1. reaction Co(tmeda)Cl2* + Al* → Co(tmeda)Cl* + AlCl* on Al/Co-terminated CoAl(110), tmeda: tetramethylethylenediamine: r2SCAN+rVV10//rev-vdW-DF2 (remark: this method puts whole depositions too far uphill; the energy of spin polarization is rev-vdW-DF2's; the slab's lower magnetic state isn't used) reaction energy (each species adsorbed separately) -1.64 eV
2. the reaction BC* → B* + C* on Mo(110): optB88-vdW//rev-vdW-DF2 (remark: not checked against measurements) reaction energy (each species adsorbed separately) 0.50 eV
3. reaction Mo(N(CH3)2)* → Mo(CH3NCH2)* + H* on Si-terminated Mo3Si(110): r2SCAN+rVV10//rev-vdW-DF2 (remark: this method puts whole depositions too far uphill) reaction energy (each species adsorbed separately) 0.39 eV
4. splitting of surface-bound CH$_3$O into surface-bound HCHO and one hydrogen adatom on the silicon/titanium-terminated (131) face of C54 TiSi$_2$ (a-axis shortest, c-axis longest): r2SCAN+rVV10//rev-vdW-DF2 (remark: not checked against measurements) reaction energy (each species adsorbed separately) 0.45 eV
5. pristine W(110), reaction Hf(NO3)4 → HfN3O10* + O* + NO* (in which further bonds part too), surface cell area 1.13 nm²: rev-vdW-DF2//r2SCAN+rVV10 (remark: not checked against measurements; other bonds change too) reaction energy (from the separated reactants to the adsorbed products) -10.42 eV
6. breakdown of C$_2$H$_5$ already adsorbed on Al/Sc-terminated Al$_3$Sc(111) into CH$_3$* and CH$_2$*: RPBE//rev-vdW-DF2 (remark: not checked against measurements) reaction energy (each species adsorbed separately) -0.13 eV
7. hydrogenated amorphous silicon carbonitride (SiCN:H) with 39% H (modelled as Si36N22C28H54), reaction Si-N + H2O → Si-OH + H-N of one molecule with one Si-N bond, at one 1.72 Å bond picked as typical, with the attacked Si bonded to 4 N, and the leaving N to 3 Si at angles of 120° and 127° to the bond: r2SCAN+rVV10 (remark: this method missed its lab check on reaction energies; the glass is a bond-switching model; other bonds change too; the attacked bond doesn't fully break) reaction energy (from the free gas and the empty glass, negative if favourable) 0.92 eV
8. the reaction RuO3* → RuO2* + O* on Ru(0001): optB88-vdW//rev-vdW-DF2 (remark: this method puts whole depositions too far uphill) reaction energy (each species adsorbed separately) -0.76 eV
9. amorphous SiO$_2$ film surface with an areal OH density of 4.1/nm², reaction CH3O3S* + H* → MeSO3H at a full inhibitor layer of methanesulfonic acid (bound by MeSO3H + OH* → CH3SO3* + H2O; 3.4 per nm²), surface cell area 1.45 nm²: rev-vdW-DF2//r2SCAN+rVV10 (remark: r2SCAN+rVV10 missed its lab check on layers' densities and losses; one patch of a glass that a learned potential made; the slab has a lower form) reaction energy (to the separated products) 1.83 eV
10. surface reaction ZnF$_2$_ads → ZnF_ads + F_ads on single-crystal Rh(111): rev-vdW-DF2 (remark: this method puts whole depositions too far uphill) reaction energy (each species adsorbed separately) -0.05 eV
11. surface reaction AlH$_2$_ads → AlH_ads + H_ads on single-crystal Cu(111): rev-vdW-DF2 (remark: this method puts whole depositions too far uphill) reaction energy (each species adsorbed separately) -0.16 eV
12. the reaction Ir(acac)3* + H* → Ir(acac)2* + Hacac* on Ir(211), Hacac: acetylacetone (enol), acac: acetylacetonate: r2SCAN+rVV10//rev-vdW-DF2 (remark: this method puts whole depositions too far uphill) reaction energy (each species adsorbed separately) -3.06 eV
13. amorphous Al2O3 with 7.2 OH per nm², reaction O-[C4H12NSi]* + MoCp2H2 → O-MoH(C5H5)2* + [C4H12NSi]H (MoCp2H2 = bis(cyclopentadienyl)dihydridomolybdenum) at a full inhibitor layer of bis(dimethylamino)dimethylsilane (bound by SiMe2(NMe2)2 + H* → SiC4H12N* + C2H7N; 1.8 per nm²), 1.11 nm² cell: rev-vdW-DF2//r2SCAN+rVV10 (remark: not checked against measurements; one patch of a glass that a learned potential made; the separated products may be too high; the slab has a lower form) reaction energy (from the separated reactants to the separated products) 1.96 eV
14. H/Si(100)-(2×1) at one H per dimer atom, reaction PH2(tBu) → PH(tBu)* + H* (opening one of the surface's Si-Si bonds; PH2(tBu) = (tert-butyl)phosphine), surface cell area 1.18 nm²: r2SCAN+rVV10 (remark: not checked against measurements) reaction energy (from the separated reactants to the adsorbed products) -0.50 eV
15. the reaction CH2NH2* → CH2* + NH2* on Al/Ni-terminated NiAl(110): rev-vdW-DF2 (remark: not checked against measurements) reaction energy (each species adsorbed separately) 0.14 eV
16. 4H-polytype SiC, (0001) surface with bilayer steps, remaining dangling bonds terminated by H, reaction CH3* + H* → CH2* + H2(g) (elimination from an adsorbed fragment; the group's H leaves with the other site's H) at an atom of a step's edge and the lower terrace's nearest (C-CH3 and Si-H), 2.62 nm² supercell: rev-vdW-DF2//r2SCAN+rVV10 (remark: not checked against measurements) reaction energy (to the separated products) 1.82 eV, reaction energy (to the adsorbed products, before desorption) 1.77 eV, desorption energy of the gaseous product 0.05 eV
17. TiN(111) with a full monolayer of O at the next-layer N lattice sites and 1/3 ML H bonded to O, reaction O-H* + MoO2Cl2 → O-MoO2Cl* + HCl, surface cell area 0.93 nm²: rev-vdW-DF2//r2SCAN+rVV10 (remark: not checked against measurements) reaction energy (from the separated reactants to the adsorbed products) -0.69 eV, reaction energy (from the separated reactants to the separated products) -0.23 eV, desorption energy of the gaseous product 0.47 eV
18. reaction AlCpCl2* → AlCl2* + (Cp)* on Al/Rh-terminated RhAl(110): RPBE//rev-vdW-DF2 (remark: this method puts whole depositions too far uphill) reaction energy (each species adsorbed separately) -0.19 eV
19. amorphous HfO$_2$ film surface with an areal OH density of 6.7/nm², reaction [C2H5O]* + MoO2Cl2 → Cl* + [C2H5O]MoO2Cl at a full inhibitor layer of ethanol (bound by EtOH + OH* → C2H5O* + H2O; 5.9 per nm²), surface cell area 1.19 nm²: r2SCAN+rVV10 (remark: not checked against measurements; one patch of a glass that a learned potential made) reaction energy (from the separated reactants to the separated products) -0.27 eV
20. reaction cyclo[CH(SiCl2)CHCHCHCH]* → cyclo[CH(SiCl)CHCHCHCH]* + Cl* on Si-terminated hexagonal MoSi2(10-11): r2SCAN+rVV10//rev-vdW-DF2 (remark: not checked against measurements) reaction energy (each species adsorbed separately) -0.49 eV
21. hydrogenated amorphous silicon carbon nitride (SiCN:H) with 21 at.% H (model composition Si$_{46}$N$_{32}$C$_{26}$H$_{28}$), reaction Si-N + H2O → Si-OH + H-N of one molecule with one Si-N bond, one 1.84 Å Si-N bond singled out for a low TS, attacked Si center bearing 1 N and 3 C, outgoing N attached to 3 Si with its other bonds 84° and 132° from the one that breaks: rev-vdW-DF2 on r2SCAN+rVV10 geometries (remark: the same calculation in r2SCAN+rVV10 missed its lab check on reaction energies; the glass is a bond-switching model; this glass's gap and easiest reactions may be those of defects) reaction energy (from the free gas and the empty glass, negative if favourable) -1.50 eV
22. reaction CoCl$_2$* + Si* → CoCl* + SiCl* on the Co(0001) surface: rev-vdW-DF2 (remark: this method puts whole depositions too far uphill) reaction energy (each species adsorbed separately) 0.14 eV
23. H-covered Si(110), reaction H* + H* → H2(g) (recombinative desorption) at two bonded surface atoms (Ge-H and Ge-H), 1.25 nm² supercell: HSE06-D3(BJ)//r2SCAN+rVV10 (remark: not checked against measurements; other bonds change too; the surface rearranged as it relaxed) reaction energy (to the separated products) 1.54 eV, reaction energy (to the adsorbed products, before desorption) 1.44 eV, desorption energy of the gaseous product 0.10 eV
24. surface dissociation step C$_2$H$_6$* + * → C$_2$H$_5$* + H* on Co/Si-terminated CoSi$_2$(110): r2SCAN+rVV10//rev-vdW-DF2 (remark: not checked against measurements) reaction energy (each species adsorbed separately) -0.05 eV